Crystal	Symmetry	Functional	Result
tetragonal Ti6In2N	No. 123	MACE-MPA-0 (machine-learned potential)	G_H 54.47 GPa; VRH-averaged elastic modulus E 140.2 GPa; stiffness matrix element C11 157.5 GPa; stiffness matrix element C12 84.73 GPa; stiffness matrix element C13 93.41 GPa; stiffness matrix element C33 131.3 GPa
hexagonal ordered Ta0.5Nb0.5N	No. 174	PET-OMat-S (machine-learned potential)	G_H 169.6 GPa; VRH-averaged elastic modulus E 429.5 GPa; stiffness matrix element C11 503.2 GPa; stiffness matrix element C12 215.2 GPa; stiffness matrix element C13 173.3 GPa; stiffness matrix element C33 627.8 GPa
AgCuAsO4	I-4	DFT-PBEsol	G_H 26.95 GPa; VRH-averaged elastic modulus E 71.22 GPa; stiffness matrix element C11 185.5 GPa; stiffness matrix element C12 92.93 GPa; stiffness matrix element C13 48.00 GPa; stiffness matrix element C33 44.86 GPa
CuIn2AsS2	I-4m2	PET-OMAD-S (machine-learned potential)	G_H 23.05 GPa; VRH-averaged elastic modulus E 61.78 GPa; stiffness matrix element C11 110.7 GPa; stiffness matrix element C12 35.07 GPa; stiffness matrix element C13 54.03 GPa; stiffness matrix element C33 75.09 GPa
orthorhombic K2NaLiSSe	No. 25	vdW-DF-C09	G_H 14.69 GPa; VRH-averaged elastic modulus E 37.27 GPa; Hill-averaged Poisson ratio 0.269; v_L (polycrystal) 4.363 km s⁻¹; polycrystalline transverse sound velocity 2.454 km s⁻¹
tetragonal CaIr2SiGe	No. 107	PET-OMat-S (machine-learned potential)	G_H 74.94 GPa; VRH-averaged elastic modulus E 187.7 GPa; stiffness matrix element C11 248.7 GPa; stiffness matrix element C12 93.25 GPa; stiffness matrix element C13 70.19 GPa; stiffness matrix element C33 188.5 GPa
trigonal TiSi2C3	No. 156	DFT-r2SCAN	G_H 95.09 GPa; VRH-averaged elastic modulus E 246.6 GPa; stiffness matrix element C11 407.7 GPa; stiffness matrix element C12 105.8 GPa; stiffness matrix element C13 86.84 GPa
cubic Ba4O3F	No. 221	SevenNet-0 (machine-learned potential)	G_H 26.13 GPa; VRH-averaged elastic modulus E 67.97 GPa; stiffness matrix element C11 92.32 GPa; stiffness matrix element C12 39.10 GPa; stiffness matrix element C44 25.81 GPa; Hill-averaged Poisson ratio 0.301